The neutral Ti vacancy (site 1 of 2) in HfZrTi2O8 (I-4) (24-atom cell, μi = μi(pure element)) was studied in DFT (PBE), where its formation energy E_f equals 14.76 eV.

Within rSCAN, the neutral Zn vacancy in Zn2SSe (C222) (+0.75% biaxial strain in the (110) plane (cubic {100}), 32-atom supercell, referenced to the pure elements) (remark: doubtful: it includes the strain energy of another functional's geometry) is found to have a formation energy E_f of 4.16 eV.

Within DFT (PBEsol), neutral W on the Mo site in TaWMoP3 (Amm2) (30-atom cell, μi = μi(pure element)) is found to have a formation energy E_f of 0.49 eV.

A neutral Li interstitial in LiSiNO (Pca21) (32-atom cell, from the pure elements) was studied in LAK (remark: doubtful: it includes the strain energy of another functional's geometry), where its formation energy E_f equals 3.20 eV.